Simulation summary

crystal  space group  system  theory  remark  result
amorphous phase of Cr3Si  -  melt-quenched, collinear ferromagnetic initialisation  LDA on PBEsol geometries  from only one cell; a learned potential made the glass  mean size of an atom's magnetic moment 0.00 μB; largest size of an atom's magnetic moment 0.03 μB
α-quartz silica  -  pair made of an Al dopant on a Si site and the Li interstitial (Al_Si–Li_i), charge -1, spin 1/2, about C1 symmetry, nucleus: O with 2 Si at 1.60 to 1.63 Å, 3.34 Å from the atom with the most spin  HSE06  this charge is never the stable one  principal ¹⁷O hyperfine value (smallest in size) -93.8 MHz; principal ¹⁷O hyperfine value (middle in size) -94.5 MHz; principal ¹⁷O hyperfine value (largest in size) -108 MHz; core-polarization part of the isotropic ¹⁷O hyperfine coupling 1.60 MHz
cleavage of the Al–N bond by HCl in water for the AlF2(H2O)-NHAl(OH)2(H2O) cluster model of AlN  -  pathway with the new ligand coordinating to the metal first, 3 additional explicit waters, preformed etchant complex at 1 mol/L  PBE0-D3(BJ)/SMD//B3LYP-D4  this method missed its lab check; includes the metal's uptake of water; the metal may hold too few waters; forms with a further bridge, which can be much lower, were left out  Gibbs energy of the reactant complex relative to the separated reactants (25 °C) -31.9 kJ/mol; Gibbs energy of the first transition state relative to the separated reactants (Al-Cl forms and H transfer, 25 °C) 9.7 kJ/mol; Gibbs energy of the intermediate relative to the separated reactants (with the bond whole and a new group other than water on the metal, 25 °C) -12.1 kJ/mol; Gibbs energy of the second transition state relative to the separated reactants (Al-N breaks, 25 °C) 31.6 kJ/mol; Gibbs energy of the product complex relative to the separated reactants (25 °C) -62.0 kJ/mol
baddeleyite-type hafnium oxide  -  F interstitial (F_i), in the q = -1 charge state  HSE06  -  distance from F to O (the 2nd nearest O) 2.31 Å; stretching force constant between F and O (the 2nd nearest O) 5.9 eV/Å²; distance from F to O (the 3rd nearest O) 2.33 Å; stretching force constant between F and O (the 3rd nearest O) 5.5 eV/Å²; distance from F to O (the 4th nearest O) 2.42 Å; stretching force constant between F and O (the 4th nearest O) 4.5 eV/Å²
wurtzite GaN  P63mc  Be on Ga's site next to P on N's site, charge +1, atom: Be with 3 N at 1.68 to 1.73 Å and 1 P at 2.14 Å, part of the defect  HSE06 ΔSCF on r²SCAN geometries  such values missed their lab check, which had only other elements  core-level Be 1s binding-energy shift (relative to Be on Ga's site at charge -1) 0.74 eV
HBr adsorbed on hydroxylated monoclinic ZrO2(001), with 7.5 bridging OH per nm²  -  coverage 0.93 per nm², intact  HSE06-D3//r²SCAN+rVV10  not checked against measurements; at best metastable, as a reacted form is lower in r2SCAN+rVV10  adsorption energy (negative if bound) -0.45 eV
reaction Rh(C2H4)2(acac)* → Rh(C2H4)2* + acac* on Rh(111) precovered with 15.9 Zn per nm²  -  1.57 nm² cell, acac: acetylacetonate  harmonic transition-state theory on rev-vdW-DF2  this method missed its lab check on clean surfaces' barriers; DFT didn't follow the whole path; may be too fast, as any rise to the separated fragments isn't counted  log10 of the forward rate constant in s⁻¹ (200 °C) 5.9; log10 of the forward rate constant in s⁻¹ (300 °C) 6.9; log10 of the forward rate constant in s⁻¹ (400 °C) 7.7; log10 of the reaction probability per collision from the gas (300 °C) -4.4
gaseous WCl5(OSiMe3)  -  name: pentachloro(trimethylsiloxo)tungsten  binary-encounter-Bethe (BEB) theory on G0W0 levels//ωB97X-D3(BJ)  not checked against measurements  total electron-impact ionization cross section at 12 eV 0.835 Å²; total electron-impact ionization cross section at 15 eV 4.97 Å²; total electron-impact ionization cross section at 20 eV 13.9 Å²; total electron-impact ionization cross section at 30 eV 25.8 Å²; total electron-impact ionization cross section at 50 eV 34.9 Å²; total electron-impact ionization cross section at 70 eV 36.5 Å²
amorphous In-Zn oxide (In:Zn = 5:1)  -  O atom (bonded to 3 In and 1 Zn; 3.87 Å from the defect) at an O vacancy (charge +2; the missing O was bonded to 4 In; nearest metals In at 1.8 Å, In at 2.4 Å, In at 2.9 Å, In at 3.0 Å and Zn at 3.2 Å)  r2SCAN  such values missed their lab check; a learned potential made the glass  quadrupole coupling C_Q of ¹⁷O 2.00 MHz; field-gradient asymmetry η 0.53
Ga2O3 in the amorphous phase  -  O atom (bonded to 3 Ga; 2.70 Å from the defect) at interstitial H (charge -1; as a hydroxyl; nearest metals Ga at 2.4 Å, Ga at 2.5 Å, Ga at 2.7 Å, Ga at 3.3 Å and Ga at 3.3 Å)  r2SCAN  such values missed their lab check; a learned potential made the glass; metals trap two of the electrons; includes a lasting rearrangement of the glass  quadrupole coupling C_Q of ¹⁷O 6.12 MHz; field-gradient asymmetry η 0.53
HCHO/Ir(111) with 1.9 EtCp nm⁻² preadsorbed  -  surface cell area 1.61 nm²  rev-vdW-DF2  -  net Bader charge on the adsorbate -0.56 e; work function change on adsorption 0.00 eV; highest harmonic wavenumber of the adsorbate 2972 cm-1
ZnTe (F-43m) with 6.25% of the Zn atoms replaced by Na (1.1×10²¹ cm⁻³)  -  periodically repeated neutral impurity, at the pure host's r2SCAN+rVV10 lattice constants, SOC not included  r2SCAN  not checked against measurements  band velocity relative to the undoped band's (corrected for the array's band folding, at the Fermi surface) 0.85; spectral weight kept by the unfolded band (at the Fermi surface) 79 %; share of the band on Na (at the Fermi surface) 0.3 %; share of the band on the replaced atom before doping (at the Fermi surface) 1.1 %
intermediate in the aqueous oxidation of the Si-H bond of Si(SiH3)2F-H (a cluster model of silicon) by ClO⁻  -  3 further explicit waters, etchant at 1 mol/L, multistep oxidation; at this point: adduct  ωB97M-V/SMD//B3LYP-D4  -  Si-H Wiberg bond order (bond to the leaving group) 0.90; intrinsic atomic orbital charge on the central Si 0.75 e; intrinsic atomic orbital charge on the leaving H -0.17 e; Si-O Wiberg bond order (new bond) 0.39
NH2 adsorbed on Ru(0001) precovered with 1.9 (MeCp) per nm²  -  1.59 nm² cell  optB88-vdW//rev-vdW-DF2  the same calculation in rev-vdW-DF2 missed its lab check on clean surfaces; the clean surface's cell may differ in width  change in adsorption energy from the clean surface (positive if weaker) 0.17 eV
single F atom adsorbed on monolayer hexagonal BN  -  -  r²SCAN+rVV10  not checked against measurements  adsorption energy from the free atom (negative if bound) -1.601 eV
the reaction 3/2 [RhCl(CO)2]2(g) + 11/2 SiH4(g) → Rh3Si4(s) + 3/2 SiCl2(g) + 6 CO(g) + 11 H2(g)  -  -  r²SCAN+rVV10//rev-vdW-DF2  this method missed its lab check, putting depositions too far uphill  electronic reaction energy -0.32 eV
Cr dissolved interstitially in a-SiCN:H with 39% H  -  cell average, taking the minimum-energy configuration from each cell  r2SCAN  not checked against measurements; the glass is a bond-switching model; inside a band  transition level above valence band (+3/+2) -0.82 eV
a Ga dangling bond (backed by three As) near the interface of Al2O3 on In0.5Ga0.5As(110)  -  1.2 Å into the In0.5Ga0.5As from interface 1, the upper (110) face of In0.5Ga0.5As against Al2O3, total charge 0, reaction: Ga• + H2 → Ga-H + H  LC-ωPBE  one path at one site in one model; the released atom ends up bonded, not free; not checked against measurements  energy of the initial state relative to the neutral dangling bond alone and H2 in the gas 0.22 eV; energy of the transition state relative to the neutral dangling bond alone and H2 in the gas 1.38 eV
the reaction TiI* → Ti* + I* on Al-terminated γ-TiAl(110) precovered with 17.5 Al per nm²  -  1.37 nm² cell  harmonic transition-state theory on optB88-vdW//rev-vdW-DF2  the same calculation in rev-vdW-DF2 missed its lab check on clean surfaces' barriers  log10 of the forward rate constant in s⁻¹ (200 °C) 2.4; log10 of the forward rate constant in s⁻¹ (300 °C) 4.1; log10 of the forward rate constant in s⁻¹ (400 °C) 5.3; log10 of the backward rate constant in s⁻¹ (300 °C, per site at unit coverages) 10.0
HfZrO4 (HZO)  #7  pair made of an Al dopant on a Hf site and a N dopant on an O site (Al_Hf–N_O), polar orthorhombic phase, Hf and Zr in alternate (001) planes, charge +3, spin 1/2, on the O site with 2 Hf and 1 Zr at a mean 2.11 Å, about C1 symmetry, nucleus: Zr with 7 O at 2.09 to 2.28 Å, 3.19 Å from the atom with the most spin  r²SCAN on HSE06 geometries  the isotropic part lacks core polarization; in a test radical the isotropic part was over 25% off the all-electron value  axial ⁹¹Zr hyperfine coupling b (A∥ = a + 2b) -1.59 MHz
dimerized Si0.5Ge0.5(100) (2×1) with one Cl adsorbed on every dimer atom  -  one impact of a neutral 25 eV Kr atom, 0° incidence, line of flight 0.53 Å from Cl located 2.0 Å above the top and 1.22 Å from Ge located at the top, surface temperature 0 K, depths relative to the host's highest atom, below positive  r²SCAN molecular dynamics  one trajectory, not a mean  kinetic energy of the slab (at 565 fs) 4.26 eV
otherwise Cl-covered Ge(001)-2×1  -  reaction F* + H* → HF(g) (recombinative desorption) at the two atoms of one dimer (Ge-F and Ge-H), 2.56 nm² cell  rev-vdW-DF2//r²SCAN+rVV10  not checked against measurements  reaction energy (to the separated products) 1.19 eV; reaction energy (to the adsorbed products, before desorption) 0.62 eV; desorption energy of the gaseous product 0.57 eV
2H-molybdenum ditelluride  #194  Na interstitial (Na_i)  DD-RSH-CAM  a lower state may be missing; this method missed its lab check  highest stable charge 1 e; lowest stable charge 0.00 e
the reaction SiI2CH3* → SiICH3* + I* on Si-terminated Mo5Si3(110)  -  -  r²SCAN+rVV10//rev-vdW-DF2  not checked against measurements  reaction energy (each species adsorbed separately) -1.22 eV